Calculated properties

NaUO2F2 (No. 14) by r²SCAN+U → volume 15.1 Å³ per atom
CsAm(SO4)2 (No. 147) by r2SCAN → volume 18.4 Å³ per atom
Ag3IrCl6F2 (C2/m) by r2SCAN → electrons per atom (filled shells, Ag 4d) 9.7, band centre from the Fermi level (filled shells, Ag 4d) -2.32 eV, electrons per atom (filled shells, Ir 5d) 7.2, band centre from the Fermi level (filled shells, Ir 5d) -3.11 eV, electrons per atom (filled shells, Cl 3p) 5.3, band centre from the Fermi level (filled shells, Cl 3p) -3.09 eV
RbTmS2 (R-3m) by r²SCAN+rVV10 → nearest neighbours (Tm–S) 2.72 Å, nearest neighbours (Rb–S) 3.28 Å
NbCoIr2 (No. 38) by r²SCAN + spin-orbit coupling → magnetic anisotropy constant 1.88 MJ/m³, magnetic anisotropy energy 0.66 meV per magnetic atom
Ca4MgNi3Si8O24 (C2) by r²SCAN+U shifted to the HSE06 gap → refractive index at 589 nm (at 35° from c) 1.70, refractive index at 589 nm (along b) 1.72, refractive index at 589 nm (at 51° from a) 1.73
LaY(AsO4)2 (No. 82) by r2SCAN → gap slope with pressure 38.1 meV/GPa, calculated gap slope with log volume -5.56 eV, calculated least direct gap slope with log volume -5.56 eV, hydrostatic bulk modulus 146 GPa
YMg4Ni2 (No. 136) by r2SCAN → absorption of a small sphere in water (400 to 700 nm) 17 μm²/μm³, absorption of a small sphere in water (700 to 1350 nm) 4.7 μm²/μm³